Computed values

1. ordered Sr0.5Ca0.5S (space group R-3m, no. 166): GW (G0W0 from r2SCAN) calculated band gap 4.34 eV
2. Zr4NiRu (space group I422, no. 97): r²SCAN (remark: metallic, and in good metals electrons carry most of the heat) K/μ 5.69, longitudinal sound velocity vL 4.42 km/s, transverse elastic wave velocity vt 1.67 km/s, mean sound velocity vm 1.89 km/s, TD 210 K, minimum lattice thermal conductivity 0.60 W/(m·K)
3. HoOsB4 (space group Pbam, no. 55): r²SCAN heat of formation -0.66 eV per atom
4. Mn3Pt (space group P-4m2, no. 115): r²SCAN average atomic basin volume of manganese from Bader analysis 12.1 Å3, average atomic basin volume of platinum from Bader analysis 22.0 Å3
5. Ti20Se19 (space group P1): r²SCAN electron occupation of the 3d subshell per titanium atom 3.0, normalized first moment of the occupied Ti 3d projected density of states about EF -2.06 eV, electron occupation of the 4p subshell per selenium atom 4.6, normalized first moment of the occupied Se 4p projected density of states about EF -4.86 eV
6. rutile-type calcium dibromide: r2SCAN+rVV10 shifted to the HSE06 gap optical absorption edge at 1 μm⁻¹ (direct transitions only) 6.36 eV, calculated absorption onset relative to the band gap 0.55 eV, optical absorption edge at 10 μm⁻¹ (direct transitions only) 6.74 eV, absorption coefficient at 589 nm from direct transitions 0.00 per μm, photovoltaic efficiency limit of a 0.5 μm film from direct optical transitions 0.0 %
7. Sr2CuPdO4 (space group P4/mmm, no. 123): r2SCAN+U heat of formation -1.94 eV per atom
8. Ra2FePuO6 (space group Fm-3m, no. 225): r2SCAN+U me* 34.00 m_e
9. Mg6PtIn (space group R-3m, no. 166): r²SCAN Re(ε) at 633 nm -22, absorptive part ε2 of the complex permittivity for 633 nm light 26
10. Y6Ag2Zn (space group Immm, no. 71): r²SCAN volume-normalized absorption cross section of a small nanosphere in water (400–700 nm) 23 μm²/μm³, volume-normalized absorption cross section of a small nanosphere in water (700–1350 nm) 5.7 μm²/μm³
11. CsGdSeS (space group P63mc): r2SCAN+rVV10 EFG Vzz (Cs) -16.2 ×10²¹ V/m², electric field gradient asymmetry η at the cesium nucleus 0.00, Cs quadrupolar coupling magnitude 1.34 MHz, highest zero-field quadrupole resonance frequency of the Cs nuclei 0.287 MHz, EFG Vzz (Gd) 4.67 ×10²¹ V/m², electric field gradient asymmetry η at the gadolinium nucleus 0.01
12. La2Mg3Ni2Zn (space group Cm, no. 8): r²SCAN bulk elastic modulus 58 GPa
13. rock-salt ScSb (space group Fm-3m): HSE calculated band-gap energy (incl. SOC) 0.00 eV
14. ScTa2C3 (space group Immm, no. 71): r²SCAN CIE 1976 lightness 65, CIE a* -4, CIE b* -4, CIE 1976 a,b chroma 6
15. C24H20N2O10Pb2 (space group P-1, no. 2): r2SCAN+SOC r²SCAN bandgap including SOC 3.61 eV
16. Nb2PdPt9 (space group P4/mmm): r²SCAN N(EF) with SOC 0.55 per eV per atom
17. Sc4MgSnC2 (space group P-6m2, no. 187): r²SCAN imaginary part of the interband dielectric function at 3 eV 8.4, imaginary part of the interband dielectric function at 5 eV 5.9
18. Zr3TcZn2 (space group P4/mmm): r²SCAN reflectance at 450 nm 51 %, reflectance at 550 nm 52 %, reflectance at 633 nm 54 %, reflectance at 650 nm 53 %
19. Sc2GeAs (space group Cmcm, no. 63): r²SCAN Re(ε) at 633 nm 10, absorptive part ε2 of the complex permittivity for 633 nm light 12
20. Ca2Ir3AgGe4 (space group P-4m2, no. 115): r²SCAN average atomic basin volume of calcium from Bader analysis 13.4 Å3, average atomic basin volume of iridium from Bader analysis 24.7 Å3, average atomic basin volume of silver from Bader analysis 18.8 Å3, average atomic basin volume of germanium from Bader analysis 16.5 Å3
21. C7H18N2 (space group Cmc2_1, no. 36): r2SCAN+rVV10 EFG Vzz (N) -8.86 ×10²¹ V/m², electric field gradient asymmetry η at the nitrogen nucleus 0.31, N quadrupolar coupling magnitude 4.38 MHz, highest zero-field quadrupole resonance frequency of the N nuclei 3.62 MHz
22. CsCuNpTe3 (space group Cmcm, no. 63): r2SCAN+rVV10 net spin moment 0.00 μB per atom
23. Rb2GeCl4F2 (space group C2/m, no. 12): r2SCAN+rVV10 electron effective mass for density of states calculations 0.77 m_e, 300 K effective density of conduction-band states NC 1.7e+19 cm^-3, spacing of the two lowest CBs 3.24 eV, hole effective mass 1.7 m_e, hole DOS mass mdh 2.9 m_e, valence band effective density of states Nv at 300 K 1.2e+20 cm^-3
24. LuNiAl2 (space group Cmcm, no. 63): r²SCAN heat of formation -0.68 eV per atom